With PBEsol, we obtain for substitutional As on the Ge site (AsGe) (3-fold site) in monoclinic La3Co2Ge4 in C2/m, #12 (1 out of 12) a DOS near EF (about ±0.4 eV) of 0.666 states/eV per atom.

With r2SCAN+SOC, we obtain for hexagonal MgAg6Bi in P-6m2, #187 a DOS near EF (about ±0.4 eV) of 0.304 states/eV per atom.

Calculations on an orthorhombic ordered HgSe0.5Te0.5(110) slab in Pmn21, #31 (12.0 Å thick film) with HSE12s yield a conduction band minimum below the vacuum level of 4.1 eV.

With HSE06, we obtain for an orthorhombic FeZn2(001) slab in Cmcm, #63 (4.2 Å thick film) a spin polarization near the Fermi level of 19.05 % and a maximum local spin moment of 3.219 μB.

Calculations on substitutional P on the Te site (PTe) (site 1 of 3) in trigonal ordered Ga0.5Al0.5Te0.375Se0.625 in P3m1, #156 (1 out of 9) with rVV10 yield a ΔE_sub of 0.7 eV.

Calculations on tetragonal BeHgS2 in I-42d, #122 with MACE-MPA-0+D3(BJ) (machine-learned potential) yield a formation energy of -0.6 eV per atom.

With MACE-MPA-0 (machine-learned potential), we obtain for substitutional Sb on the Zr site (SbZr) (site 1 of 4) in trigonal Zr5Te6 in P-3m1, #164 (1 out of 15) a ΔE_sub of 2.6 eV.

Calculations on a rhombohedral BaSrNCl(11-20) slab in R3m, #160 (3.9 Å thick film) with HSE06 yield a calculated band-gap energy of 1.7 eV.

With PBEsol, we obtain for substitutional Ni on the Co site (NiCo) in hexagonal WCo in P63/mmc, #194 (1 out of 18) a ΔE_sub of 0.1 eV.

With LDA, we obtain for a (100) film of Y2AuSi2 (about 10 Å thick (on the ordered crystal's own axes), with La for the outermost Y) a calculated band-gap energy of 0.0 eV.

Calculations on monoclinic CrAl5 in C2/c, #15 with MS-B86bl yield a DOS near EF (about ±0.4 eV) of 0.364 states/eV per atom.

With MS0, we obtain for a (001) film of NiAu (approximately 14 Å thick, with Pd on the outermost Au sites) an E_vac − EF of 4.6 eV.

Calculations on substitutional Ir on the Pt site (Ir(Pt)) (site 1 of 4) in tetragonal V2Pt9Ag in P4/mmm, #123 (1 out of 18) with r2SCAN+rVV10 (remark: doubtful) yield a total spin moment per cell of 4.115 μB.

Calculations on a trigonal Al2B2P3As(11-20) slab in P3m1, #156 (3.5 Å thick film) with PBEsol yield an E_vac − E_VBM of 5.4 eV.

Calculations on hexagonal Ni3ZnSi2 in P6/mmm, #191 with r2SCAN yield a DOS near EF (about ±0.4 eV) of 0.396 states/eV per atom.

With r2SCAN-L, we obtain for rhombohedral Sn6CuAg5 in R-3, #148 (remark: doubtful: it includes the strain energy of another functional's geometry) an energy of mixing ΔE_mix (reference states: SnCu and SnAg, both in space group P63/mmc) of 6.622 meV/atom.